Computed values

HSE06+D3(BJ) run on S2Se4Sn2Zr (No. 156) finished: formation energy = -0.89 eV per atom
TPSS run on Co2GeSn2 (No. 164) (remark: doubtful: it includes the strain energy of another functional's geometry) finished: formation energy = -0.06 eV per atom
DFT (PBEsol) run on magnesium hafnate (No. 12) finished: formation energy = -3.04 eV per atom
optB88-vdW run on Ga2Pt2Zn (No. 164) (remark: doubtful: it includes the strain energy of another functional's geometry) finished: formation energy = -0.51 eV per atom
RPA@r2SCAN run on LiCu2Si (Fm-3m) finished: formation energy = -0.18 eV per atom
rVV10 run on SSe2TeTi2 (No. 156) finished: formation energy = -1.06 eV per atom
SOGGA run on In2N3P2Sc3 (No. 12) (remark: doubtful: it includes the strain energy of another functional's geometry) finished: formation energy = -0.81 eV per atom
r2SCAN meta-GGA run on lithium yttrium fluoride (No. 123) finished: formation energy = -3.99 eV per atom